Simulation summary

one S atom on free-standing monolayer 1H-WS2 with one S vacancy in the upper face, relaxed site after arrival from above by HSE06-D3(BJ) on r2SCAN+rVV10 geometries => computed zone-center energy gap in a periodic sheet of 80 atoms 2.32 eV
InAl3P4 (P-43m), interstitial Au, an ordered alloy by DD-RSH-CAM (remark: a lower state may be missing; this method missed its lab check on levels) => full width at half maximum of the emission band at 300 K for hole capture at charge 0 0.38 eV
chlorinated alpha-Al$_{2}$O$_{3}$(0001), terminal Cl at 5.1 per nm² and bridging OH at 5.1 per nm², reaction O-H* + InMe3 → O-InMe2* + CH4 (first ligand exchange), 1.37 nm² supercell by r2SCAN+rVV10 => top of the slab's occupied states referenced to vacuum before the step -8.77 eV, vacuum-referenced LUMO level of the slab prior to the reaction -2.81 eV, vacuum-referenced highest occupied level of the reacted slab once any volatile product has desorbed -7.80 eV, position of the reacted slab's lowest empty electronic state relative to E$_{vac}$ after release of any product gas -3.12 eV
one Xe atom on free-standing monolayer h-BN with a 13-atom hole (the three rings about one B) whose 9 rim atoms each carry one H, at the maximum of the minimum-energy path through the sheet by r2SCAN+rVV10 (remark: within the noise) => highest harmonic vibrational frequency of the guest (sheet fixed) 63 1/cm, ω$_{harm}$ of the guest (2nd highest mode, fixed sheet) 61 1/cm, real wavenumber along the path with the sheet held still 24 cm-1
amorphous In-Zn oxide (In:Zn = 1:1), In atom (bonded to 4 O at 2.03 to 2.13 Å), defect-free, quenched sample 6 by LAK on r2SCAN geometries (remark: such values missed their lab check, which had only other elements; a learned potential made the glass) => ¹¹⁵In nuclear quadrupole coupling constant (C_Q) -315 MHz
amorphous InGaZnO_x (In/Ga/Zn molar ratio 10/1/1), O atom (bonded to 4 In; 3.44 Å from the defect) at an O vacancy (charge +2; the missing O was bonded to 2 In and 1 Zn; nearest metals Zn at 1.7 Å, In at 2.5 Å, In at 2.6 Å, In at 3.4 Å and In at 3.5 Å) by HSE06 on r2SCAN geometries (remark: such values missed their lab check; a learned potential made the glass; the sign means little, as η is near 1) => ¹⁷O C_Q -1.98 MHz
Mo(110)-(2×1)-O (θ = 1/2, 3-fold hollow sites), surface O atom (bonded to H and 2 Mo; donating an H bond to O; 0.5 Å above the adsorbate-free surface's top heavy atom) beside reacted BuPO3H2 (split into C4H10O3P (on Mo) and H (on O)), at a coverage of 0.55/nm² by r2SCAN on r2SCAN+rVV10 geometries (remark: other products may be lower) => ground-state Bader charge of O -1.23 e, O Bader charge (core-hole state, incl. hole charge) -0.82 e
reaction Ni(CH2CHCH2)(Cp)* → Ni(CH2CHCH)(Cp)* + H* on Ni/Si-terminated NiSi(111) precovered with 3.5 CH3 per nm², surface cell area 1.16 nm² by rev-vdW-DF2 (remark: this method missed its lab check on clean surfaces' barriers; the layer rearranges into a higher form than its reference, and a lower one may exist; DFT didn't follow the whole path) => E$_{TS}$ relative to the gas-phase reactant -0.24 eV